{"formula": "amorphous Ga-Zn mixed oxide with a molar Ga-to-Zn ratio of 1:2", "case": "Zn atom (bonded to 4 O; to 5 O without the defect; 2.33 Å from the defect) at an O vacancy holding one H (charge +1; as H on metal; the missing O was bonded to 1 Ga and 3 Zn; nearest metals Ga at 1.7 Å, Zn at 2.2 Å, Zn at 2.3 Å, Zn at 2.6 Å and Zn at 3.4 Å)", "xc": "r2SCAN", "remark": "not checked against measurements; a learned potential made the glass; without the cell's charged background, about 0.2 eV higher per unit of positive charge; with the core hole its sign may differ", "initial-state Zn 1s core-level binding energy shift relative to the Zn average in the defect-free film [eV]": 0.03, "Zn 1s binding energy shift in the initial-state approximation, relative to the same atom without the defect [eV]": 0.55}